Within r2SCAN-D4/SMD//B3LYP-D4, aqueous-phase scission of the silicon–oxygen bond in Si(OH)$_{2}$F-OSiH$_{3}$ (a molecular model for SiO$_{2}$) by the HF$_{2}$⁻ ion (cluster-continuum, 1 added explicit waters, etchant at 1 M, addition–elimination via an adduct) (remark: this method missed its lab check; with so few waters the barrier may be far off) is found to have an activation free energy at 25 °C (largest rise from the reactants or any earlier minimum) of 29.6 kJ mol⁻¹ and a decadic logarithm of the Eyring–Polanyi rate per bond in s⁻¹ at 25 °C with etchant at 1 mol dm⁻³ of 7.6. Within binary-encounter-Bethe (BEB) theory on G0W0 levels//ωB97X-D3(BJ), gaseous Ru(C6H6)(chd) (name: (benzene)(1,3-cyclohexadiene)ruthenium) (remark: not checked against measurements) is found to have a total electron-impact ionization cross section at 8 eV of 0.535 Å², a total electron-impact ionization cross section at 10 eV of 2.42 Å², a total electron-impact ionization cross section at 12 eV of 4.81 Å², a total electron-impact ionization cross section at 15 eV of 9.50 Å², a total electron-impact ionization cross section at 20 eV of 17.7 Å² and a total electron-impact ionization cross section at 30 eV of 29.1 Å². gas-phase ligand exchange between MoI$_{4}$ and SiCl$_{4}$ to form MoClI$_{3}$ and SiCl$_{3}$I was studied in transition-state theory with Eckart tunneling on PBE0-D3(BJ)//ωB97X-D3(BJ) (remark: not checked against measurements), where its log10 of the high-pressure-limit rate constant (cm³ molecule⁻¹ s⁻¹) at 100 °C equals -28.4, its log10 of the high-pressure-limit rate constant (cm³ molecule⁻¹ s⁻¹) at 200 °C equals -25.5, its log10 of the high-pressure-limit rate constant (cm³ molecule⁻¹ s⁻¹) at 300 °C equals -23.6 and its log10 of the high-pressure-limit rate constant (cm³ molecule⁻¹ s⁻¹) at 400 °C equals -22.2. Within binary-encounter-Bethe (BEB) theory on G0W0 levels//ωB97X-D3(BJ), gaseous HCNH (name: iminomethyl radical) (remark: this method missed its lab check) is found to have a maximum total electron-impact ionization cross section of 4.52 Å². Within TASK on r2SCAN+rVV10 geometries, an MFM capacitor at 0 V (ferroelectric: Pca21 Hf$_{0.5}$Zr$_{0.5}$O$_{2}$ (111), both electrodes: Ir (111)) (6 cation planes thick, ordered alloy, fcc Ir strained to fit the film, abrupt single-domain model, polarization counted from cubic fluorite, with 1 O added for each outermost cation at its top interface, polarized away from the top interface) (remark: not checked against measurements) is found to have an n-type Schottky barrier shift at the top interface with respect to the stoichiometric case of 1.34 eV. An O atom (bonded to 2 Ga and 1 Zn; 2.47 Å from the defect) at an O vacancy holding one H (charge -1; as H on metal; the missing O was bonded to 2 Ga and 1 Zn; nearest metals Ga at 1.6 Å, Ga at 1.6 Å, Zn at 2.3 Å, Ga at 2.9 Å and Ga at 3.1 Å) in gallium zinc oxide (amorphous, 5 Ga per 1 Zn) was studied in r2SCAN (remark: not checked against measurements; a learned potential made the glass; metals trap two of the electrons; without the cell's charged background, about 0.2 eV higher per unit of positive charge; with the core hole its sign may differ), where its O 1s binding energy shift without final-state effects, relative to the O average in the defect-free film equals 0.28 eV and its O 1s binding energy shift without final-state effects, relative to the same atom in the absence of the defect equals 0.34 eV. Within r2SCAN, an O atom (bonded to 2 In and 1 Ga; 2.86 Å from the defect) at an O vacancy holding one H (charge +1; as H on metal; the missing O was bonded to 2 In and 2 Ga; nearest metals Ga at 2.1 Å, In at 2.2 Å, Ga at 2.4 Å, In at 2.9 Å and In at 3.4 Å) in amorphous In-Ga oxide (In:Ga = 1:1) (remark: not checked against measurements; a learned potential made the glass; the structure isn't a minimum in HSE06; without the cell's charged background, about 0.2 eV higher per unit of positive charge; with the core hole its sign may differ) is found to have an O 1s binding energy shift without final-state effects, relative to the O average in the defect-free film of -0.34 eV and an O 1s binding energy shift without final-state effects, relative to the same atom in the absence of the defect of 0.50 eV. The reaction HBr(g) → Br(surface) + 1/2 H2(g) on initially bare Nb(110), after adsorbing 4.3 Br per nm² (0.92 nm² cell) was studied in r2SCAN+rVV10 (remark: this method missed its lab check), where its avg. reaction energy, zero to current coverage equals -2.98 eV. A Zn atom (neighbours O at 1.86, 1.87 and 1.95 Å; nearest metal Zn at 2.56 Å; 2.09 Å from the defect) at an O vacancy (charge +2; the missing O was bonded to 1 In and 2 Zn; nearest metals Zn at 2.1 Å, Zn at 2.1 Å, In at 2.5 Å, In at 3.4 Å and Zn at 3.5 Å) in amorphous In-Zn oxide (In:Zn = 1:1) was studied in r2SCAN (remark: not checked against measurements; a learned potential made the glass; without the cell's charged background, about 0.2 eV higher per unit of positive charge; with the core hole its sign may differ), where its Zn 1s binding energy shift without final-state effects, relative to the Zn average in the defect-free film equals 1.21 eV and its Zn 1s binding energy shift without final-state effects, relative to the same atom in the absence of the defect equals 1.45 eV. ClF$_{3}$ on the hydroxylated (001) facet of monoclinic-phase HfO$_{2}$ bearing 7.6 bridging OH nm⁻² (coverage 0.95 per nm², reacted: split into F2Cl (on Hf and O) and F (on Hf), 1 Cl-F bond opened) was studied in HSE06-D3//r2SCAN+rVV10 (remark: not checked against measurements; other products may be lower), where its reactive adsorption energy relative to the gas-phase molecule (negative = exothermic) equals -2.48 eV. Be on In's site next to O on P's site in zinc-blende InP (F-43m) (charge +2, atom: P with 1 O at 1.61 Å and 3 In at 2.55 to 2.60 Å, 1.6 Å from the defect) was studied in r2SCAN, where its ground-state q$_{Bader}$(P) equals 0.38 e and its P Bader charge variation ΔQ with respect to the perfect lattice equals 1.20 e. An O atom (bonded to 1 In, 2 Ga and 1 Zn; 3.35 Å from the defect) at interstitial H (charge +1; as a hydroxyl; nearest metals Ga at 2.4 Å, Ga at 2.5 Å, In at 2.7 Å, Ga at 2.9 Å and Ga at 3.0 Å) in amorphous mixed oxide of indium, gallium and zinc in the atomic proportions 2:3:1 was studied in r2SCAN (remark: not checked against measurements; a learned potential made the glass; without the cell's charged background, about 0.2 eV higher per unit of positive charge; with the core hole its sign may differ), where its O 1s binding energy shift without final-state effects, relative to the O average in the defect-free film equals 0.27 eV and its O 1s binding energy shift without final-state effects, relative to the same atom in the absence of the defect equals 0.30 eV. Within PBEsol on r2SCAN geometries, an K atom inserted into amorphous W$_{2}$C (atom relaxed after insertion at the largest voids, unweighted mean over sites) (remark: not checked against measurements; a learned potential made the glass; an estimate, as the glass settled further at some sites) is found to have a dissolution energy relative to bulk K of 5.22 eV. Within r2SCAN, cleavage along the (111) plane of cubic cadmium monosulfide (F-43m) (cleavage between adjacent Cd and S planes spaced 2.54 Å apart) (remark: on a k-mesh that may miss the band edges) is found to have a computed bandgap at a rigid opening displacement of 0.15 Å of 1.44 eV, a computed bandgap at a rigid opening displacement of 0.3 Å of 1.23 eV, a computed bandgap at a rigid opening displacement of 0.45 Å of 0.97 eV, a computed bandgap at a rigid opening displacement of 0.6 Å of 0.70 eV, a computed bandgap at a rigid opening displacement of 0.8 Å of 0.33 eV and a computed bandgap at a rigid opening displacement of 1.05 Å of 0.00 eV. Within PBEsol on HSE06 geometries, the B$_{\mathrm{N}}$-B$_{\mathrm{N}}$ associate in h-boron nitride (at the measured lattice, charge +1, spin 1/2, about Cs symmetry, nucleus: B with 3 N at 1.40 to 1.43 Å, 3.83 Å from the atom with the most spin) is found to have an isotropic ¹¹B hyperfine coupling constant of -3.33 MHz, a b(¹¹B) (A∥ = a + 2b) of 0.65 MHz, a nuclear quadrupole coupling constant of ¹¹B of 3.65 MHz and a Voronoi spin population of the atom of 0.001 electrons. Within r2SCAN+rVV10, a substrate-free Hf$_{0.5}$Zr$_{0.5}$O$_{2}$ film 6 cation layers thick, cut parallel to the (-111) plane of the monoclinic P21/c crystal (Hf and Zr in alternate planes, bare, 2 Dy on Hf sites and 1 O vacancy per 44 Å² cell, dopants in the second cation layer) (remark: not checked against measurements; includes a move of the O vacancy to the surface) is found to have a mean effective co-ordination number of dysprosium of 7.05, an average Dy bond length of 2.290 Å, an average Bader effective charge of Dy of 2.12 e, a min. Dy–Dy pair distance of 3.64 Å, a minimum Dy–oxygen vacancy separation of 4.52 Å and an average change in bond vectors far from the dopants of 0.08 Å.